Computed values

Task: estimate the DFT (LDA) result for Ga2AlBAs4 [P-42m] (remark: without LO-TO splitting).
Answer: top zone-centre optical mode 540 cm⁻¹

Q: What does r2SCAN+D3(BJ) give for SbS2 [C2] (remark: without LO-TO splitting)?
A: The top zone-centre optical mode is 485 cm⁻¹.

Task: estimate the PET-OMat-S+D3(BJ) (machine-learned potential) result for Hf2ZrSnSe8 [P3m1] (sheared by +1.2% between the [11-20] and [0001] axes) (remark: without LO-TO splitting).
Answer: top zone-centre optical mode 263 cm⁻¹

Q: What does DFT (r2SCAN) give for Ba2CuO3 [Immm] (biaxially strained by +1.5% in the (001) plane, cell otherwise fixed) (remark: without LO-TO splitting)?
A: The top zone-centre optical mode is 464 cm⁻¹.

Task: estimate the hybrid DFT (HSE06) result for Cd4SSe2Te [P-4m2] (pressurized to 4 GPa) (remark: without LO-TO splitting).
Answer: top zone-centre optical mode 277 cm⁻¹

Task: estimate the PET-OMat-S (machine-learned potential) result for Ti2RuNiAl2 [P-6m2] (remark: without LO-TO splitting).
Answer: top zone-centre optical mode 360 cm⁻¹

Q: What does DFT-PBEsol give for Ba4BiP3O10 [P1] (remark: without LO-TO splitting)?
A: The top zone-centre optical mode is 876 cm⁻¹.

Task: estimate the DFT-PBEsol result for Al4As3Sb [R3m] (on the lattice of Ga4As3Sb) (remark: without LO-TO splitting).
Answer: top zone-centre optical mode 379 cm⁻¹